ScInO [R-3m], (10-11) surface, 11.8 Å film | r²SCAN | avg. NN distance r_NN 2.307 Å | film thickness (nucleus to nucleus) 10.36 Å | smallest interatomic separation 2.019 Å